Calculations on the etch step (*Ge)2(*GeH)GeF + F(g) → (*Ge)(*GeH)GeF2 + *Ge• (F• breaking the Ge-Ge back bond) on Ge(100)-(2×1), with one H on each dimer atom (1.28 nm² cell) with RPBE//r2SCAN+rVV10 (remark: r2SCAN+rVV10 missed its lab check on barriers; a barrierless path may exist; a lower path may exist; its electronic state is in doubt; semilocal DFT tends to lower or remove radicals' barriers; the etchant has already bound at the start; the saddle may be that of another motion) yield a barrier height measured from the initial state of the reaction path of 0.06 eV and an energy of the transition state relative to the isolated reactants of -2.85 eV. With r2SCAN+rVV10, we obtain for the reaction O-Co(C5H5)* + H2 → O-CoH* + CpH (co-reactant's ligand exchange; following O-H* + CoCp2 → O-Co(C5H5)* + CpH; the grafted Co is bonded to one O and one OH of the surface) on hydroxylated α-cristobalite SiO<sub>2</sub>(101) with 4.9 single silanols per nm² (1.63 nm² surface cell) (remark: this method missed its lab check on barriers; a spin crossing wasn't calculated; the reference surface isn't in its lowest form) an activation energy from the adsorbed state of 0.73 eV, a barrier for the back reaction of the adsorbed products of 0.18 eV and an overall energy barrier including desorption (largest rise from any state to a later one) of 1.70 eV. Calculations on the etch step (*Ge)GeCl3 + *Si-Cl → *Ge-*Si + GeCl4(g), where the two that stay were already bonded before the step (GeCl4 leaving, with a neighbour's Cl; once the site has reacted with 2 HCl) on chlorine-passivated Si<sub>0.5</sub>Ge<sub>0.5</sub>(100)-2×1 surface with a single Cl bonded to every dimer atom (Ge center with initial d(Ge–Cl) = 2.15, 2.15, 2.16 Å and d(Ge–Ge) = 2.49 Å, breaking the 2.49 Å bond, cell area 1.22 nm²) with r2SCAN+rVV10 (remark: this method missed its lab check on barriers; includes the strain of a crowded layer; one random arrangement of the alloy) yield an activation energy of 1.61 eV. Calculations on the reaction Ge-Ge + H2S → Ge-SH + H-Ge of one molecule with one Ge-Ge bond in GeSe (amorphous) (attack on Ge bonded to 2 Se and 1 Ge at one representative 2.72 Å bond, displacing Ge bonded to 2 Se and 2 Ge at 114°, 115° and 127° to the breaking bond) with rev-vdW-DF2 on r2SCAN+rVV10 geometries (remark: barely checked against measurements; a learned potential made the glass; other bonds change too; probably about 0.2 eV too low, to judge by coupled cluster on molecules) yield a ΔE‡ relative to the molecule's lowest minimum beside the bond of 0.27 eV. With HSE06-D3(BJ)//r2SCAN+rVV10, we obtain for the reaction GeH4(g) → GeH3* + H* (dissociative adsorption; GeH3 goes to the In atom and H to the P atom) at two bonded surface atoms (bare In and bare P) on clean InP(110) surface (1.47 nm² surface cell) (remark: r2SCAN+rVV10 missed its lab check on barriers) an activation energy from the adsorbed state of 1.32 eV, an apparent activation energy (TS relative to the separated reactants) of 0.85 eV, an activation energy of the reverse reaction of 1.42 eV and an energetic span δE, max(E<sub>j</sub> − E<sub>i</sub>) with state j after state i of 1.32 eV. With HSE06-D3(BJ)//r2SCAN+rVV10, we obtain for the reaction Cl* + H* → HCl(g) (recombinative desorption) at neighbouring atoms of two dimers in one row (Ge-Cl and Ge-H) on otherwise clean Ge(001)-2×1 with one P atom as the first atom's dimer partner (2.56 nm² surface cell) (remark: r2SCAN+rVV10 missed its lab check on barriers) an activation energy of 2.03 eV and a barrier for the back reaction of the adsorbed products of 0.21 eV. With ωB97M-V//r2SCAN+rVV10, we obtain for the reaction NH3(g) + C2H5* → NH2* + C2H6(g) (exchange with a surface group; the molecule's H atom bonds to the surface group's C atom, and the rest of the molecule stays on the surface) at a surface Ga atom on H-terminated GaN(0001) apart from the reaction site (H coverage of 3/4 monolayer, adjacent Ga-H group, surface supercell of 1.05 nm²) (remark: not checked against measurements; the barrier may be largely the molecule's release from another site) an activation energy from the adsorbed state of 1.76 eV, an apparent activation energy (TS relative to the separated reactants) of -0.19 eV and a barrier for the back reaction of the adsorbed products of 0.49 eV. With HSE06-D3(BJ)//r2SCAN+rVV10, we obtain for the reaction GeH4(g) → GeH3* + H* (dissociative adsorption) at two neighbouring atoms of a step's edge (bare C and bare C) on otherwise hydrogen-covered (0001) face of 4H-SiC with bilayer steps (2.62 nm² surface cell) (remark: r2SCAN+rVV10 missed its lab check on barriers; a spin crossing wasn't calculated; its electronic state is in doubt; the saddle covers only part of the step) an activation energy from the adsorbed state of 0.08 eV, an apparent activation energy (TS relative to the separated reactants) of -0.25 eV, an activation energy of the reverse reaction of 3.77 eV and an energetic span δE, max(E<sub>j</sub> − E<sub>i</sub>) with state j after state i of 0.08 eV.